Simulation summary

Compound, Space group, System, Functional, Remark, Result
CaZn5 intermetallic, P6/mmm, -, r2SCAN + Boltzmann transport, this method missed its lab check, "ρa(295 K), phonon-limited 14.2 μΩ cm; electron-phonon resistivity at 295 K along [001] 9.25 μΩ cm; directionally averaged electron-phonon resistivity at 295 K 12.0 μΩ cm"
"indium zinc oxide (amorphous, 2 In per 1 Zn)", -, "O atom (bonded to 3 In and 1 Zn; 2.77 Å from the defect) at interstitial H (charge -1; as a hydroxyl; nearest metals Zn at 2.3 Å, Zn at 2.5 Å, In at 2.7 Å, In at 2.9 Å and In at 2.9 Å)", r2SCAN, "such values missed their lab check; a learned potential made the glass; it may ionize in a larger cell; metals trap two of the electrons, and in HSE06 such forms are almost never as stable as charge +1; includes a lasting rearrangement of the glass", ¹⁷O NMR quadrupolar coupling parameter C_Q 0.35 MHz; asymmetry parameter η of the electric field gradient tensor 0.73